Q: What does PBE give for Ba$_2$LaO$_6$Sb (space group R$\bar{3}$)?
A: The compression modulus is 115 GPa.

Task: estimate the PET-OMat-S (machine-learned potential) result for NbO$_8$Ta$_2$Ti (space group Cmm2).
Answer: compression modulus 230 GPa